According to r2SCAN meta-GGA, O-vacancy defect near the interface of an amorphous La2O3 film on amorphous HfO2 (0.5 angstroms inside the HfO2 (amorphous) from interface 1) (remark: one site in one model; the glass itself may hold the carrier; the same calculation in HSE06 missed its lab check) has a defect level (+1/0) above E_V of a-La2O3 of 3.00 eV and a defect level (0/-1) above E_V of a-La2O3 of 3.50 eV.